Task: estimate the HISS result for Co2Ni3Al2 (C2/m) (remark: doubtful: the cells may be in different spin or electronic states, so their differences needn't come from the stated change).
Answer: largest local spin magnetic moment μ$_{spin}$ 1.944 μ_B

Task: estimate the DFT-HSE06 result for MnTa$_{2}$F$_{12}$ (P-1).
Answer: largest local spin magnetic moment μ$_{spin}$ 4.459 μ_B

Q: What does DFT-PBEsol give for the (100) surface of YFeF6 (C2/m) (5.2 Å film) (remark: doubtful: the result may have an error that comes from the set-up or the analysis)?
A: The largest local spin magnetic moment μ$_{spin}$ is 3.882 μ_B.

Task: estimate the DFT-HSE06 result for the (0001) facet of Fe$_{2}$Ni$_{7}$ (P-31m) (6.0 Å thick film).
Answer: largest local spin magnetic moment μ$_{spin}$ 3.295 μ_B

Q: What does sX-LDA give for the (100) facet of Sr$_{2}$CuCrO$_{3}$S (P4/nmm) (9.7 Å thick film)?
A: The largest local spin magnetic moment μ$_{spin}$ is 3.117 μ_B.

Task: estimate the N12-SX result for DyAgTe$_{2}$ (P-42$_{1}$m).
Answer: largest local spin magnetic moment μ$_{spin}$ 4.965 μ_B

Q: What does DFT-r2SCAN give for a (110)-cut slab of MnAu$_{8}$Cu$_{2}$ (~8 Å thick, indexed on the ordered crystal's axes, outermost Au replaced by Pd) (remark: doubtful: the result may have an error that comes from the set-up or the analysis)?
A: The largest local spin magnetic moment μ$_{spin}$ is 4.350 μ_B.

Q: What does DFT-PBEsol give for the (001) facet of LiFeSi$_{2}$O$_{6}$ (C2/c) (9.9 Å thick film) (remark: not the ground state)?
A: The largest local spin magnetic moment μ$_{spin}$ is 3.656 μ_B.

Task: estimate the DFT-PBEsol result for the (001) facet of RbFeS$_{2}$ (C2/c) (4.8 Å thick film).
Answer: largest local spin magnetic moment μ$_{spin}$ 2.298 μ_B

Q: What does rVV10+SOC give for a 2D sheet of UNI (P4/nmm) (2 monolayers)?
A: The largest local spin magnetic moment μ$_{spin}$ is 1.687 μ_B and the largest orbital moment magnitude on any atom is 1.801 μ_B.

Task: estimate the DFT-r2SCAN result for the Ru$_{\mathrm{Ta}}$ defect in Ba$_{4}$Ta$_{2}$O$_{9}$ (P6$_{3}$/m) (sublattice concentration 1/4) (remark: doubtful).
Answer: largest local spin magnetic moment μ$_{spin}$ 1.646 μ_B

Q: What does DFT-HSE06 give for the (11-20) facet of LiErS$_{2}$ (R-3m) (3.9 Å thick film)?
A: The largest local spin magnetic moment μ$_{spin}$ is 2.970 μ_B.